Calculated properties

When tetragonal ordered Zr$_{0.5}$Ti$_{1.5}$Rh (P4mm, No. 99) is calculated with r2SCAN, the atomic volume is 16.2 Å³ per atom.
We ran r2SCAN on hexagonal B1 Ba1 F1 O3 Zn1 (P$\bar{6}$, No. 174) and found that its ⟨q$_{Bader}$⟩(Ba) is 1.68 e, its ⟨q$_{Bader}$⟩(Zn) is 1.37 e, its ⟨q$_{Bader}$⟩(B) is 2.40 e, its ⟨q$_{Bader}$⟩(O) is -1.54 e and its ⟨q$_{Bader}$⟩(F) is -0.84 e.
When Pd6GaSn2 (P-62m) is calculated with r2SCAN, the Ga-site V$_{zz}$ is -0.10 ×10²¹ V/m², the EFG asymmetry parameter η at the Ga site is 0.00, the magnitude of e²qQ/h at the Ga site is 0.398 MHz, the highest Ga NQR frequency is 0.199 MHz, the Sn-site V$_{zz}$ is 13.3 ×10²¹ V/m² and the EFG asymmetry parameter η at the Sn site is 0.00.
When orthorhombic cesium tetrabromoaluminate (CsAlBr$_{4}$) (Pnma, No. 62) is calculated with r2SCAN+rVV10, the hole effective mass along the b axis is 1.4 mₑ, the m*$_{h}$,∥c is 13 mₑ and the a-axis hole effective mass is 37 mₑ.
When orthorhombic Mg1 Rh1 Zn4 (Pmma, No. 51) is calculated with r2SCAN, the ε$_{2}$ at 0.5 eV excluding the intraband (Drude) term is 92, the ε$_{2}$ at 0.75 eV excluding the intraband (Drude) term is 60, the ε$_{2}$ at 1 eV excluding the intraband (Drude) term is 44, the ε$_{2}$ at 1.25 eV excluding the intraband (Drude) term is 33, the ε$_{2}$ at 1.5 eV excluding the intraband (Drude) term is 23 and the ε$_{2}$ at 2 eV excluding the intraband (Drude) term is 14.
When monoclinic Pd4 Sc1 Sn1 (C2/m, No. 12) is calculated with r2SCAN, the unscreened free-electron (Drude) plasma energy is 4.19 eV, the smallest principal value of unscreened ħω_p is 3.86 eV, the plasmonic FOM (−Re ε/Im ε) at 633 nm is 0.26, the absorptance averaged over the solar spectrum in the opaque limit is 42 %, the visible light transmittance of a 10 nm film is 30 % and the width of the photon-energy range with hyperbolic dispersion is 0.00 eV.
When tetragonal Ga3 La1 Pt1 (I$\bar{4}$m2, No. 119) is calculated with r2SCAN, the Drude plasma energy ħΩ_p is 4.93 eV, the Fermi-surface rms average of v$_{F}$ is 6.78 ×10⁵ m/s, the ρλ is 14.4 ×10⁻¹⁶ Ω m², the minimum plasma frequency is 4.87 eV, the maximum plasma frequency is 5.04 eV and the figure of merit ρλ along the optimal transport axis is 13.2 ×10⁻¹⁶ Ω m².
We ran r2SCAN+rVV10 on HgBi2 (C2/c) and found that its C$_{abs}$/V of a small sphere in water (400–700 nm) is 17 μm²/μm³ and its C$_{abs}$/V of a small sphere in water (700–1350 nm) is 1.7 μm²/μm³.